r2SCAN run on ScZrF7 (space group Cmmm) finished: energy relative to the most stable decomposition products = 44 meV/atom
r2SCAN run on WOs2 (space group P21/m, monoclinic) finished: energy relative to the most stable decomposition products = 38 meV/atom
r2SCAN+rVV10 run on PbGeS2 (space group P21, monoclinic) finished: energy relative to the most stable decomposition products = 37 meV/atom
r2SCAN+rVV10 run on Bi2Pd2Pt7Te6 (space group Cm, monoclinic) finished: energy relative to the most stable decomposition products = 26 meV/atom, total density of states (TDOS) at EF = 0.42 per eV per atom